{"formula": "Y4GaN3", "sg": "P63/mmc", "xc": "r²SCAN", "bulk modulus [GPa]": 123}
{"formula": "monoclinic hafnium tantalum selenide HfTa₂Se₆", "sg": "C2/m, no. 12", "xc": "r2SCAN+rVV10", "bulk modulus [GPa]": 41}
{"formula": "zinc blende gallium bismide", "xc": "r2SCAN+rVV10", "bulk modulus [GPa]": 45}
{"formula": "tetragonal titanium telluride Ti₅Te₄", "sg": "I4/m, no. 87", "xc": "r²SCAN", "bulk modulus [GPa]": 41}
{"formula": "tetragonal radium copper oxide RaCu₂O₂", "sg": "I4₁/amd, no. 141", "xc": "r²SCAN", "bulk modulus [GPa]": 73}
{"formula": "chalcopyrite Ga₀.₅Al₀.₅As", "sg": "I-42d, no. 122", "xc": "r2SCAN+rVV10", "bulk modulus [GPa]": 76}
{"formula": "Y2Cr2C3", "sg": "C2/m", "xc": "r²SCAN", "bulk modulus [GPa]": 154}
{"formula": "cubic Sc-Ir compound Sc₁₁Ir₄", "sg": "Fm-3m, no. 225", "xc": "r²SCAN", "bulk modulus [GPa]": 107}